Calculated properties

According to hybrid DFT (HSE06), H_i near the a-ZrO<sub>2</sub>/a-Al<sub>2</sub>O<sub>3</sub> interface (1.7 Å deep in the amorphous Al<sub>2</sub>O<sub>3</sub> measured from interface #1, number of bonds: 1 to O for charge +1 e, 1 to Al for charge -1 e) (remark: one site in one model; a metastable level; the H stays a proton, with its electrons on the stack's own atoms; this method missed its lab check) has a transition level above valence band of amorphous ZrO2 (+1/0) of 4.59 eV, a transition level below conduction band of amorphous ZrO2 (+1/0) of 0.47 eV, a transition level above valence band of amorphous Al2O3 (+1/0) of 4.59 eV, a transition level below conduction band of amorphous Al2O3 (+1/0) of 0.85 eV, a transition level above valence band of amorphous ZrO2 (0/-1) of 3.03 eV and a transition level below conduction band of amorphous ZrO2 (0/-1) of 2.03 eV.